Simulation summary

Compound, Symmetry, Method, Mean electron mass [electron masses], lab value
La4CoCl5, C2/m, r2SCAN+rVV10, 1.20, -
Na3Dy2HoS6, C2/m, r2SCAN, 0.54, -
CsScP2SeS6, C2, r2SCAN+rVV10, 0.91, -
KLi6BiO6, R-3m, r2SCAN, 0.57, -
CeCoPa2O8, P2/m, r2SCAN+U, 11.00, -
fcc Kr, Fm-3m, r2SCAN+rVV10, 0.45, "electron mass 0.5 m_e (solid, from Wannier series of methyl iodide impurity, impurity absorption spectra)"
AsP2BrO8, C2/m, r2SCAN, 0.59, -
ZnIn2Se4 (zinc indium selenide), P-42m, r2SCAN+rVV10, 0.16, -